Simulation summary

Calculations on PtFeO₂ (11-20) in R-3m, No. 166 (6.9 Å film) with r²SCAN yield a surface energy of 1.20 J/m².
Calculations on Ni₇GaAs₂ (100) in I4/mmm, No. 139 (7.2 Å film) with PBEsol (remark: doubtful: the cells may differ in a second way, such as a distortion that only some of them made, so their differences needn't come from the stated change) yield a surface energy of 1.61 J/m².